First-principles data

Within SevenNet-l3i5 (machine-learned potential), ordered In0.5Al1.5O3 in R3 is found to have a bulk modulus of 202 GPa.

Within SevenNet-l3i5 (machine-learned potential), ZnCdMn4S8 in F-43m is found to have a bulk modulus of 80 GPa.

TaVWN3 in P-6 was studied in PET-OMat-S (machine-learned potential), where its bulk modulus equals 293 GPa.

Mn3Zn2Al in P4/mmm was studied in GGA-PBE, where its bulk modulus equals 114 GPa.

ordered Si1.5Sn0.5C in Cmc21 was studied in MACE-MPA-0 (machine-learned potential), where its bulk modulus equals 125 GPa.

Within Stillinger-Weber (force field), ordered Cd0.4Hg0.4Zn0.2S in Imm2 is found to have a bulk modulus of 69 GPa.

Within PET-OMat-S+D3(BJ) (machine-learned potential), ordered SnS1.4Se0.6 in P3m1 is found to have a bulk modulus of 36 GPa.

ordered Cs0.25K0.75Br in Im-3m was studied in GGA-PBE, where its bulk modulus equals 15 GPa.

Within BLYP, Cs4HFI2 in Cmmm is found to have a bulk modulus of 11 GPa.

Within PET-MAD-S 1.6 (machine-learned potential), ordered Sc0.6Al0.2In0.2N in P2/m is found to have a bulk modulus of 209 GPa.

Within MACE-MPA-0 (machine-learned potential), BeZn5O6 in P31m is found to have a bulk modulus of 135 GPa.

TiMoN in I41md was studied in MACE-MPA-0 (machine-learned potential), where its bulk modulus equals 235 GPa.

RuPt4 in Immm was studied in PET-OMat-S (machine-learned potential), where its bulk modulus equals 249 GPa.

Within SevenNet-l3i5 (machine-learned potential), ordered In0.8Ga0.2P0.2As0.8 in R3m is found to have a bulk modulus of 51 GPa.

Within PBE+D3(BJ), BiSbSeTe2 in R3m is found to have a bulk modulus of 39 GPa.

ZnInAl3 in P-1 was studied in MACE-MPA-0 (machine-learned potential), where its bulk modulus equals 54 GPa.

Within SevenNet-l3i5 (machine-learned potential), ordered Hf0.5Ti0.5Ge0.5Si1.5 in C2 is found to have a bulk modulus of 125 GPa.

Within MACE-MPA-0 (machine-learned potential), VCoNiSi3 in R3m is found to have a bulk modulus of 157 GPa.

Within PET-OMat-S (machine-learned potential), MgSnCTe in R3m is found to have a bulk modulus of 53 GPa.

Within vdW-DF-cx, Sc3MgC in Pm-3m is found to have a bulk modulus of 87 GPa.

Within GGA-PBE, ordered Ge1.5Sn0.5SiN4 in Pm is found to have a bulk modulus of 175 GPa.

Within GGA-PBE, ordered Ga0.5Al0.5Sb0.75As0.25 in Fmm2 is found to have a bulk modulus of 51 GPa.

Within GGA-PBEsol, Ba2HF3 in R3m is found to have a bulk modulus of 53 GPa.

FeCu3 in P4/mmm was studied in SevenNet-l3i5 (machine-learned potential), where its bulk modulus equals 186 GPa.